The reaction SiCl2(g) + H* → SiHCl2* (insertion in a surface bond) at a surface Si atom at a step's edge on H-covered Si(001)-2×1 with unrebonded SB steps (in-plane supercell area 4.73 nm²) was studied in r²SCAN+rVV10, where its zero-point correction to E_a from the adsorbed state equals 0.01 eV, its zero-point energy correction to the transition-state energy relative to the separated reactants equals 0.02 eV, its zero-point correction to E_ads before reaction equals 0.01 eV and its ΔZPE of reaction (separated reactants → product) equals 0.08 eV.